RuO adsorbed on an aluminum-terminated RuAl(100) slab precovered with 20.5 oxygen atoms per nm², supercell area of 1.07 nm²; rev-vdW-DF2 (remark: the surface itself rearranges; the layer rearranges into a higher form than its reference, and a lower one may exist; the layer has a lower arrangement that the search missed; may include a further rebuilding of the surface); shortest bond from adsorbate Ru to surface Al 2.43 Å; shortest bond from adsorbate O to surface Al 1.77 Å; Ru-O bond length within the adsorbate 2.05 Å